Calculated properties

formula & symmetry & method & remark & result \\
\hline
Fe₂VNb & P4/mmm, No. 123 & r2SCAN+rVV10 & doubtful & DOS within ~0.4 eV of E_F 0.816 states/eV per atom; spin polarisation of the electronic states near the Fermi level 17.05 %; maximum local spin moment 2.294 μB \\
GaV₃N & Cmcm, No. 63 & HLE17 & - & DOS within ~0.4 eV of E_F 0.831 states/eV per atom \\